First-principles data

r²SCAN run on SrGeOS2 in P2_12_12_1, No. 19 finished: formation energy = -1.66 eV/atom
r²SCAN run on Mg2VMoO6 in R3, No. 146 finished: density ρ = 4.68 g/cm3, crystal binding energy relative to isolated atoms = 5.65 eV/atom, DOS(EF) = 0.17 per eV per atom